Formula & Symmetry & Method & Magnetic moment [Bohr magnetons per atom] \\
\hline
RbLuMnTe3 & Cmcm & r2SCAN+rVV10 & 0.0 \\
Li2BeF4 & Pmn21 & DFT (r2SCAN) & 0.0 \\
Cs2CeI4Br2 & I4/mmm & r2SCAN+rVV10 & 0.0 \\
ordered BiI0.5Br0.5 & C2/m & r2SCAN+D4 & 0.0 \\